Calculated properties

BaNiIn in C2/m, no. 12, (001) face, outermost layer Ba, subsurface In / r2SCAN / surface energy 0.47 J/m²
ErB₂C₂ in P4/mbm, no. 127, (100) face, outermost layer a half layer of Er, subsurface B / r2SCAN / outer atoms move out from slab middle (Er) -0.22 Å
Ba₃(AsO₄)₂ in R3̄m, no. 166, K_Ba defect, Wyckoff site 6c, atomic coordinates 0, 0, 0.21 / r2SCAN with HSE06 band edges (remark: further charges may be stable) / zero phonon line (electron capture at charge 0) 4.94 eV / relaxation energy (electron capture at charge 0) 1.73 eV / mean phonon energy (electron capture at charge 0) 51 meV / lower bound on the Huang Rhys factor (electron capture at charge 0) 33.7 / classical barrier to nonradiative capture (electron capture at charge 0) 1.49 eV / emission peak if radiative (electron capture at charge 0) 3.21 eV
HoCuS2 in Pnma, interstitial Ho / r2SCAN with HSE06 band edges / emission width at 300 K (hole capture at charge +2) 0.34 eV